Computed values

With transition-state theory on r²SCAN+rVV10, we obtain for a single adatom of Mo on Al(111) with one quarter of its top-layer sites taken by Ru (remark: not checked against measurements; the adatom is metastable, as it's lower once it enters or rearranges the surface; a lower route may have been missed; the adatom is partly embedded, or the surface buckles under it; functionals disagree on its spin; the added element's arrangement is assumed; the prefactor is assumed, and may be tenfold off) a Γ_ex per path for adatom exchange with a surface atom at 25 °C of 31 s⁻¹, a Γ_ex per path for adatom exchange with a surface atom at 100 °C of 6200 s⁻¹, a Γ_ex per path for adatom exchange with a surface atom at 250 °C of 2.6e+06 s⁻¹ and a Γ_ex per path for adatom exchange with a surface atom at 400 °C of 7.3e+07 s⁻¹. Calculations on the nearest metal to an H on metal at an O vacancy holding two H (charge 0) in amorphous Ga-Zn oxide (Ga:Zn = 1:5) with DFT (r2SCAN) (remark: such values missed their lab check; a learned potential made the glass; most sites include a lasting rearrangement of the glass) yield a magnitude of the ⁶⁷Zn quadrupole coupling constant C_Q, averaged over 10 sites where the metal is Zn of 21.9 MHz, a min abs(C_Q) of ⁶⁷Zn over 10 sites where the atom is Zn of 14.5 MHz, a maximum magnitude of the ⁶⁷Zn quadrupolar coupling constant C_Q over 10 sites where that atom is Zn of 45.0 MHz, a variability (1 SD) in the magnitude of the ⁶⁷Zn QCC (C_Q) across 10 Zn-occupied sites of 10.9 MHz, an absolute ⁷¹Ga C_Q (mean of 6 sites where that metal is Ga) of 13.8 MHz and a lowest gallium-71 quadrupolar coupling magnitude C_Q across 6 sites where the atom is gallium of 6.7 MHz. With DFT (r2SCAN), we obtain for AlAs (F-43m) at 6.25% C occupancy of the Al site (1.4×10²¹ C atoms per cm³) (periodic neutral impurities, r2SCAN lattice of the undoped host) (remark: not checked against measurements) a mean normal strain (ε_xx + ε_yy + ε_zz)/3 on freeing the cell of -0.907 %, a Δa/a per unit doping concentration of -6.64 Å3 and a calculated shift in band-gap energy when only the dopants' lattice strain is included of -0.041 eV. With PBEsol ΔSCF on r²SCAN geometries, we obtain for Sn on Hf's site next to Ta on Hf's site in monoclinic HfO2 (P21/c) (charge -1, atom: O with 1 Ta at 1.90 Å, 1 Hf at 2.14 Å and 1 Sn at 2.32 Å, 1.9 Å from the defect) (remark: such values missed their lab check) an O 1s core-level shift relative to the same site in the perfect crystal of -0.01 eV and an O 1s BE shift referenced to the mean over O sites in the pristine host of -0.24 eV. With hybrid DFT (HSE06), we obtain for a vacancy of Si in ZrSiO4 (I41/amd) (net spin 2 μB at charge 0 and 1 μB at charge -1) (remark: the same atoms are lower as another defect; such energies were too low in their lab check) a vertical emission energy for radiative electron capture at charge state 0 of 2.58 eV, an optical ionization energy (vertical) for electron detrapping from charge -1 of 5.51 eV, a vertical emission energy for radiative capture of a hole by the defect in charge state -1 of 0.95 eV and a vertical optical ionization energy, hole to the valence band, initial charge state 0 of 3.87 eV. Calculations on a nearest-neighbor S_{As}–V_{Ga} pair in cubic GaAs (charge -1, spin 1/2, about Cs symmetry, nucleus: As with 4 Ga at 2.45 to 2.47 Å, 4.17 Å from the atom with the most spin, mean of 2 alike) with PBEsol on HSE06 geometries (remark: the isotropic part lacks core polarization; in a test radical the isotropic part was over 25% off the all-electron value) yield an isotropic part of the ⁷⁵As hyperfine interaction of 7.05 MHz and a b(⁷⁵As) (anisotropic hf term, A∥ = a + 2b) of 8.37 MHz. Calculations on an initially pristine α-quartz SiO2(0001) siloxane surface in which 3.5 oxygen atoms per nm² have each been exchanged for 2 Cl (1.44 nm² supercell) with r²SCAN+rVV10 (remark: a rebuilt layer, which a real surface needn't reach) yield a ΔV_vac relative to the unmodified surface, referenced to the bulk-like potential in the slab interior of -0.02 eV. Calculations on the decomposition of adsorbed Al(acac) to adsorbed Al and adsorbed acac on the (0001) surface of cobalt (acac: acetylacetonate) with harmonic transition-state theory on optB88-vdW//rev-vdW-DF2 (remark: the same calculation in rev-vdW-DF2 missed its lab check on barriers; DFT didn't follow the whole path) yield a log10 of the forward rate constant in s⁻¹ at 200 °C of -5.5, a log10 of the forward rate constant in s⁻¹ at 300 °C of -2.7, a log10 of the forward rate constant in s⁻¹ at 400 °C of -0.7 and a log10(k_rev/s⁻¹) at 300 °C, per site at unit coverages of 11.2.